Computed values

## Hf0.5Zr0.5O2/SiO2 (IL)/Si(001), Hf atom (bonded to 1 H at 1.82 Å and 5 O at 1.95 to 2.69 Å; bonded to the added H; 2.6 Å into the amorphous Hf0.5Zr0.5O2 from the SiO2/Hf0.5Zr0.5O2 interface nearest the channel's lower face) at interstitial H (charge -1; 1.6 Å into the amorphous Hf0.5Zr0.5O2 from the SiO2/Hf0.5Zr0.5O2 interface nearest the channel's lower face) in a stack
DFT-HSE06 results
remark: one small model of the interface; includes a wider rearrangement of the stack
ground-state IAO charge of Hf: 1.42 e